Computed values

monoclinic BaCaSiS4 in P21/m, No. 11; PET-MAD-S 1.6 (machine-learned potential); volume 24.9 Å³/atom
monoclinic Y3Sc2InN6 in P2/m, No. 10; B3LYP; calculated E_g 2.07 eV
TaIrAuNi in I-4m2; GGA-PBEsol; volume 14.5 Å³/atom
orthorhombic Al3Ni2 in Immm, No. 71; r²SCAN; a-axis lattice constant 2.800 angstrom; lattice parameter b 3.633 angstrom; unit-cell parameter c 12.79 angstrom; ρ_calc 5.065 g/cm3; mean nearest-neighbour distance 2.417 angstrom; d_min(Al–first shell) 2.412 angstrom; vs measured: Al3Ni2 (P-3m1): density = 4.9 g/cm³
orthorhombic GaNbO4 in Pnc2, No. 30; HISS; calculated smallest direct gap 5.783 eV
cubic Gd3ScO in Pm-3m, No. 221, external pressure of 4.5 GPa; AM05+U (remark: not the ground state); volume 21.7 Å³/atom
MgHg3SSe2Te in Cm, -1.2% biaxial strain in the (100) plane; SevenNet-l3i5+D3(BJ) (machine-learned potential); lowest optical phonon frequency at Γ (imaginary shown as negative) 11.62 cm-1
orthorhombic NbCrCo in Imma, No. 74, external pressure of 3 GPa; BEEF-vdW; density of states within about 0.2 eV of the Fermi energy 1.428 states/eV per atom